Simulation summary

Crystal, Space group, Case, Method, Remark, Result
Ca₄SrP₈, C2/m, "Si_{P}, 4i site at (0.45, 0, 0.34)", r2SCAN with HSE06 band edges, further charges may be stable, ε(+/-) − Ev 0.12 eV; Ec − ε(+/-) 1.75 eV
Sr2Cr3As2O2, I4/mmm, "(118) surface, ending in half a plane of Cr over Sr", r2SCAN meta-GGA, -, m_loc of the uppermost Cr sites 2.89 μ_B
CuTb₃SiSe₇, P6₃, "Si_{Cu}, under the most favorable growth conditions for the defect", r2SCAN with HSE06 band edges, further charges may be stable, E_form (EF at midgap) 1.47 eV
stannite HgCu₂SiTe₄, -, La_{Hg}, r2SCAN+rVV10 with HSE06 band edges, -, ε(+/0) − Ev 0.84 eV; Ec − ε(+/0) 0.01 eV
Y₄N₂S₃, Pnnm, "Cl_{S}, 4g site at (0.3, 0.8, 0)", HSE06 hybrid DFT, further charges may be stable, ε(+/0) − Ev 2.07 eV; Ec − ε(+/0) 0.05 eV
MgCsH₃, R-3m, "Al_{Mg}, 3b (0, 0, 0.5), μi set by the competing phases the host would decompose into", r2SCAN with HSE06 band edges, further charges may be stable, E_form (EF at midgap) -0.47 eV
SnCdLi₂S₄, Pmn2₁, "F_{S}, 2a (0, 0.34, 0.11)", HSE06 hybrid DFT, -, ε(+/-) − Ev 2.06 eV; Ec − ε(+/-) 1.01 eV
bismuth nickel oxide (BiNiO₃), P2₁/m, "(110) face, O termination above O and 2 Ni, from the bulk band edges", r2SCAN+U, -, electron affinity χ 6.1 eV
α-quartz silicon(IV) oxide, P3₂21, nearest-neighbor F_{O}–As_{Si} pair, r2SCAN meta-GGA, -, ε(2+/0) − Ev 0.89 eV; ε(0/2-) − Ev 6.07 eV
delafossite silver indium oxide, R-3m, "F_{O}, at the chemical potentials of the host's decomposition phases", r2SCAN with HSE06 band edges, -, "E_f(q = +1, EF = E_VBM) -0.18 eV; E_f(q = 0, EF = E_VBM) 1.37 eV"
C14H18Cu2N2O14, P-1, "(1-10) surface, ending in O (out of CO) over H (out of 3 H), half a plane of H, half a plane of O, half a plane of C, half a plane of O, half a plane of H, 2 H (out of 3 H), CO, C (out of CO) and C2H2", r2SCAN+rVV10, -, offset of occupied surface levels above the VB edge 0.14 eV; depth of empty surface states below the conduction band minimum 0.13 eV; half the trace of the surface stress tensor (tensile positive) 0.3 N/m
Mg₂SrBa(111) surface, Fm-3m, "Mg termination above Ba and, on the other side, Sr termination above Mg", r2SCAN meta-GGA, -, surface energy averaged over both terminations 0.56 J/m²; average isotropic surface stress (positive = tensile) 0.1 N/m
In₂ZnZr₃(100) surface, P4/mmm, a half layer of ZnIn₂ termination above 3 Zr, r2SCAN meta-GGA, -, surface energy σ 1.6 J/m²
Ag2Ga2SeS3, C2, -, r2SCAN meta-GGA, -, E_form -0.6 eV atom⁻¹
Al₅Pd₂Sr(100) surface, Immm, Al5Pd2Sr termination above Al5Pd2Sr, r2SCAN meta-GGA, -, Δz of surface Pd (positive away from the slab center) -0.08 Å; Δz of surface Sr (positive away from the slab center) 0.06 Å; Δz of surface Al (positive away from the slab center) -0.10 Å
Ba2CaAl2As4, C2/m, "As vacancy, site 4i at 0.47 0 0.25, in the growth that favours it most", r2SCAN+rVV10 with HSE06 band edges, further charges may be stable, "E_f(q = +1, EF = E_VBM) 0.15 eV; E_f(q = 0, EF = E_VBM) 0.97 eV"